DFT results

crystal	symmetry	system	functional	result	expt.
hexagonal Ta5Ga3B	P63/mcm	-	r²SCAN	calculated density 13.59 g/cm^3; energy above the convex hull of competing phases -28 meV per atom; E_coh 6.55 eV atom⁻¹; electronic density of states at the Fermi level N(EF) 0.24 per eV per atom	-
Sc5O2	R-3m	-	r²SCAN	calculated density 3.64 g/cm^3; energy above the convex hull of competing phases 32 meV per atom; E_coh 5.48 eV atom⁻¹; electronic density of states at the Fermi level N(EF) 0.52 per eV per atom	-
PbSb2Te4	R-3m	-	r2SCAN+rVV10	calculated density 6.87 g/cm^3; energy above the convex hull of competing phases 7 meV per atom; E_coh 2.90 eV atom⁻¹	-
hexagonal ScAuSi	P-6m2	-	r²SCAN	calculated density 8.46 g/cm^3; energy above the convex hull of competing phases -58 meV per atom; E_coh 4.84 eV atom⁻¹; electronic density of states at the Fermi level N(EF) 0.12 per eV per atom	-
CH2	Pnma	-	r2SCAN+rVV10	calculated density 1.11 g/cm^3; energy above the convex hull of competing phases 31 meV per atom; E_coh 4.31 eV atom⁻¹	-
cubic thulium stannate (Tm2Sn2O7)	Fd-3m	-	HSE	calculated density 8.38 g/cm^3; energy above the convex hull of competing phases -27 meV per atom	-
monoclinic CdZn2Te3	Cc	-	r²SCAN	calculated density 5.66 g/cm^3; energy above the convex hull of competing phases 6 meV per atom; E_coh 2.36 eV atom⁻¹	-
Zr12(CN)C7PN3	P3m1	no spin	r²SCAN	calculated density 6.40 g/cm^3; E_coh 7.19 eV atom⁻¹; electronic density of states at the Fermi level N(EF) 0.184 per eV per atom	-
cubic Zr3In2N	P4132	-	r²SCAN	calculated density 7.84 g/cm^3; energy above the convex hull of competing phases 102 meV per atom; E_coh 5.30 eV atom⁻¹; electronic density of states at the Fermi level N(EF) 0.59 per eV per atom	-
rhombohedral cesium hexafluoroantimonate (CsSbF6)	R-3	-	r2SCAN+rVV10	calculated density 4.46 g/cm^3; energy above the convex hull of competing phases -98 meV per atom; E_coh 3.95 eV atom⁻¹	-
cubic Ti3SnN	Pm-3m	-	r²SCAN	calculated density 6.17 g/cm^3; energy above the convex hull of competing phases 96 meV per atom; E_coh 5.40 eV atom⁻¹; electronic density of states at the Fermi level N(EF) 0.74 per eV per atom	-
tetragonal FeCo3Al2	P4/mmm	-	r²SCAN	calculated density 6.97 g/cm^3; energy above the convex hull of competing phases 22 meV per atom; E_coh 4.75 eV atom⁻¹; electronic density of states at the Fermi level N(EF) 0.22 per eV per atom	-
Th	Fm-3m	no spin	r²SCAN	calculated density 12.04 g/cm^3; E_coh 5.94 eV atom⁻¹; electronic density of states at the Fermi level N(EF) 1.155 per eV per atom	Th (Fm-3m): density 11.72 g/cm³ (given as specific gravity), cohesive energy 6.2 eV per atom
tetragonal Ca5Zn3	I4/mcm	-	r²SCAN	calculated density 2.81 g/cm^3; energy above the convex hull of competing phases -3 meV per atom; E_coh 2.05 eV atom⁻¹; electronic density of states at the Fermi level N(EF) 0.93 per eV per atom	-
cubic BaSrMgWO6	F-43m	-	r²SCAN	calculated density 6.82 g/cm^3; energy above the convex hull of competing phases 11 meV per atom; E_coh 6.06 eV atom⁻¹	-
orthorhombic cesium tetrathiomolybdate (Cs2MoS4)	Pnma	-	r²SCAN	calculated density 3.39 g/cm^3; energy above the convex hull of competing phases -91 meV per atom; E_coh 3.88 eV atom⁻¹	-
monoclinic Y6BiS3	P21/m	-	r2SCANh	calculated density 5.42 g/cm^3; energy above the convex hull of competing phases 70 meV per atom	-
cubic Mo24IrSi7	Im-3	-	r²SCAN	calculated density 9.52 g/cm^3; energy above the convex hull of competing phases 14 meV per atom; E_coh 5.76 eV atom⁻¹; electronic density of states at the Fermi level N(EF) 0.45 per eV per atom	-
epsilon-dititanium nitride	-	-	r2SCAN+rVV10	calculated density 4.98 g/cm^3; energy above the convex hull of competing phases -52 meV per atom; E_coh 6.38 eV atom⁻¹; electronic density of states at the Fermi level N(EF) 0.45 per eV per atom	density 4.91 g/cm³ (X-ray density)
orthorhombic Y6Cu2Ag	Immm	-	r²SCAN	calculated density 5.48 g/cm^3; energy above the convex hull of competing phases 28 meV per atom; E_coh 4.08 eV atom⁻¹; electronic density of states at the Fermi level N(EF) 1.00 per eV per atom	-
Sc4CoAs	Pnma	-	r²SCAN	calculated density 4.47 g/cm^3; energy above the convex hull of competing phases 30 meV per atom; E_coh 4.57 eV atom⁻¹; electronic density of states at the Fermi level N(EF) 0.45 per eV per atom	-
rhombohedral ordered Ga0.2Al0.8Sb	R3m	-	r2SCAN+rVV10	calculated density 4.50 g/cm^3; energy above the convex hull of competing phases 1 meV per atom; E_coh 3.43 eV atom⁻¹	-
monoclinic rubidium carbodiimide (Rb2CN2)	C2/m	-	r²SCAN	calculated density 3.39 g/cm^3; energy above the convex hull of competing phases -283 meV per atom; E_coh 4.30 eV atom⁻¹	-
monoclinic Cu2ZnSiTe2S2	C2	-	r²SCAN	calculated density 5.12 g/cm^3; energy above the convex hull of competing phases 54 meV per atom; E_coh 3.46 eV atom⁻¹	-